Calculated properties

compound & symmetry & case & method & remark & result \\
\hline
Ce$_{2}$In & P6$_{3}$/mmc & - & hybrid DFT (HSE06) & - & N(E) within ~0.2 eV of E$_{F}$ 0.491 states/eV per atom; spin polarization P close to the Fermi level 38.28 %; largest atomic spin magnetic moment 1.318 μB \\
YPd$_{2}$Ga & - & (100) film, about 7 Å thick, with Si for the outermost Ga & DFT-LDA & - & work function φ 4.43 eV \\
PdTl$_{2}$F$_{6}$ & Fm$\bar{3}$m & (110) face, 12.1 Å film & SevenNet-0 (machine-learned potential) & - & surface formation energy 0.12 J m-2 \\
NiB2SiO6 & R-3 & Fe substituting for Ni, 1 in 7 & hybrid DFT (HSE06) & doubtful: it includes the strain energy of another functional's geometry & substitutional energy -0.17 eV \\
MgLa$_{6}$Sn & P4/mmm & - & PET-OMat-S (machine-learned potential) & - & mean atomic volume 33.0 A^3/atom \\
alpha-lithium azide & - & (010) face, 8.2 Å film & HISS & doubtful: it includes the strain energy of another functional's geometry & surface formation energy 0.17 J m-2 \\
Ca$_{3}$MgAg$_{2}$ & P4/mmm & (101) face, 10.4 Å film & PET-MAD-S 1.6 (machine-learned potential) & - & surface formation energy 0.80 J m-2 \\
LuPtP & P-6m2 & (11-20) surface, 6.1 Å film & DFT (r2SCAN) & - & average nearest-neighbor distance 2.527 Å; z$_{max}$ − z$_{min}$ of the slab's atomic positions 4.528 Å; minimum interatomic distance 2.356 Å \\
TiSi$_{2}$ (titanium disilicide) & P3$_{2}$12 & Cd substitutional on Ti (CdTi), 1 in 9 & hybrid DFT (HSE06) & - & substitutional energy 3.84 eV \\
Y$_{4}$HfC$_{5}$ & I4/m & - & DFT (r2SCAN) & - & enthalpy of formation -0.36 eV per atom \\
Sc$_{2}$ZrPd & P4/mmm & neutral Pd on the Zr site (PdZr), 32-atom cell, from the pure elements & vdW-DF3-opt2 & doubtful: it includes the strain energy of another functional's geometry & E$_{f}$ -0.95 eV \\
Ti2Pd2Sn & R-3m & - & WC & - & net magnetization 0.33 μB/atom \\
Rb2LaBiS4 & P2/m & neutral S vacancy (next to 2 Bi and 1 La), 32-atom cell & DD-r2SCANH & - & computed largest gap near E$_{F}$ 2.054 eV; computed HOMO-LUMO energy gap ΔE$_{HL}$ 2.054 eV \\
BaGa$_{4}$O$_{7}$ & Pmn2$_{1}$ & Pb substitutional on Ga (PbGa) (site 2 of 2), 1 in 16 & evGW0@r2SCAN & - & computed HOMO-LUMO energy gap ΔE$_{HL}$ 2.456 eV \\
AgInSTe & Cc & - & hybrid DFT (HSE06) & - & computed band gap 1.16 eV \\
Na$_{2}$RaAs$_{2}$ & I4/mmm & Sn substitutional on As (SnAs), 1 in 18 & DFT (r2SCAN) & - & substitutional energy 1.24 eV \\